P replacing Cu at the coincident-site interface formed by Al-terminated θ-CuAl$_{2}$(001) and Ta-terminated WC-type TaN(0001) (area per solute 1.08 nm², supercell with 3:15 surface cells, rotation angle 15°, in-plane strains in TaN of 0.1% and -3.7%) was studied in GGA-PBEsol (remark: not checked against measurements; an idealized interface, with no sites tried inside the TaN), where its min E$_{seg}$ vs. substitutional solute in bulk CuAl$_{2}$ (E$_{seg}$ < 0: segregation favored) equals -0.77 eV.

Within r²SCAN, the Zr_Al substitutional defect at the (101) symmetric [010]-tilt grain boundary in θ-CuAl$_{2}$ (solute on the Al site 1.4 Å away from the interface plane, boundary area of 0.92 nm² per solute atom) (remark: not checked against measurements; a lower structure of the clean boundary exists) is found to have a bulk-to-segregation-site energy difference for the solute, substitutional in bulk CuAl$_{2}$ as reference (negative = exothermic segregation) of -0.22 eV.